First-principles data

r2SCAN+D4 gives cubic cadmium peroxide a volume of 12.4 Å³/atom.
PET-OMat-S (machine-learned potential) predicts that InGa2P2As in I-4m2 has a shear modulus (Hill average) of 36.58 GPa, a Young's modulus (Hill average) of 92.28 GPa, an elastic constant C11 of 120.9 GPa, an elastic constant C12 of 25.03 GPa, an elastic constant C13 of 47.29 GPa and an elastic constant C33 of 98.44 GPa.
MACE-MPA-0 (machine-learned potential) gives RuCu3Al4 in P4/mmm an energy of formation of -0.35 eV/atom.
SevenNet-0 (machine-learned potential) predicts that Ag4ScY in C2/m (remark: without LO-TO splitting) has a top optical phonon of 210 cm-1.
r2SCAN gives BiInScO2 in I4mm a volume of 18.3 Å³/atom.
PBEsol predicts that CsNaMgO2 in C2/c has a volume of 16.6 Å³/atom.
r2SCAN predicts that ZrHf2S4Te2 in P3m1 has a density of states within about 0.2 eV of the Fermi level of 0.180 states/eV per atom.
r2SCAN gives gallium orthovanadate in P2/c (keeping the GaTaO4 lattice) (remark: without LO-TO splitting) a top optical phonon of 755 cm-1.